Pd2Si (space group P-62m), dissolved Ir, rich limits set by the pure elements or spontaneous vacancies, ignoring other compounds by PBEsol on r²SCAN geometries (remark: the same calculation in r2SCAN missed its lab check) => equilibrium activation energy of diffusion by Pd vacancies, from its most stable site (Pd-rich) 3.07 eV, equilibrium activation energy of diffusion by Pd vacancies, from its most stable site (Si-rich) 1.93 eV